Q: What does optB88-vdW//rev-vdW-DF2 give for CH2OH(ads) → HCHO(ads) + H(ads) on Ti5Si3(0001) with mixed Si/Ti termination (remark: not checked against measurements; the program warned about an electronic state)?
A: The reaction energy (each species adsorbed separately) is -1.91 eV.

Q: What does rev-vdW-DF2 give for the bond scission step RhF3* → RhF2* + F* on the Al/Rh-terminated (110) facet of RhAl at an initial coverage of 3.0 Cl* per nm² (A = 1.01 nm²) (remark: this method puts whole depositions too far uphill)?
A: The reaction energy (each species adsorbed separately) is -0.33 eV.

Task: estimate the r²SCAN+rVV10 result for the etch step (*Si)3Si(OH) + H2O2(g) → (*Si)2Si(OH)2 + *Si(OH) (H2O2 breaking the Si-Si back bond) on Si(111) with a monolayer of H (one on each outermost Si atom) (in-plane cell area of 1.15 nm²) (remark: not checked against measurements).
Answer: reaction energy (from the separated reactants to the product) -3.84 eV

Task: estimate the optB88-vdW//rev-vdW-DF2 result for the reaction Al(C2H5)2(Cp)* → Al(C2H5)2* + (Cp)* on Al/Ru-terminated RuAl(110) (remark: this method puts whole depositions too far uphill; an adsorbate's ring lies on the surface, and has nearly left its metal).
Answer: reaction energy (each species adsorbed separately) -0.22 eV